Simulation summary

Within LDA, the (100) surface of CaIr2SiGe [P4/nmm] (4.1 Å film) is found to have a N(E) within ~0.2 eV of E<sub>F</sub> of 0.526 states/eV per atom. the monoclinic Pt<sub>2</sub>AuZn<sub>6</sub> (010) surface [C2/m] (7.6 Å thick) was studied in PBEsol, where its N(E) within ~0.2 eV of E<sub>F</sub> equals 0.317 states/eV per atom. the tetragonal Rh<sub>8</sub>Co (001) surface [I4/mmm] (5.6 Å thick) was studied in PBEsol (remark: not the ground state; doubtful), where its N(E) within ~0.2 eV of E<sub>F</sub> equals 1.593 states/eV per atom. Within r2SCAN+D3(BJ)-ATM, tetragonal MgSc<sub>3</sub>Ru<sub>2</sub> [P4/mmm] (remark: doubtful) is found to have a N(E) within ~0.2 eV of E<sub>F</sub> of 0.611 states/eV per atom.